DFT results

HSE06 hybrid DFT predicts that Ga5PAs2Sb2 (#160) has a calculated band gap of 0.20 eV.
DFT (PBEsol) gives Zr2Pt2GeSi (R3m) (remark: without LO-TO splitting) a highest zone-center phonon frequency of 288 cm-1.